Simulation summary

monoclinic (P21/c) ZrO2 with Ba on 3.12% of the cation sites and W on 3.12% of the cation sites, stress-free, one quasi-random Zr30BaWO64 cell
functional: DFT-PBEsol
remark: not checked against measurements
⟨ε∞⟩: 5.41

monoclinic O₂Zr (space group P2₁/c, #14), Hf-Ga pair (Hf_Zr–Ga_Zr), charge 0, spin 1/2, about C1 symmetry, nucleus: Zr with 7 O at 2.03 to 2.28 Å, 2.28 Å from the atom with the most spin
functional: PBEsol on HSE06 geometries
remark: a lower, rearranged state exists; the isotropic part is numerically unsure by about 3 MHz; the isotropic part lacks core polarization
isotropic hyperfine parameter a for zirconium-91: 7.02 MHz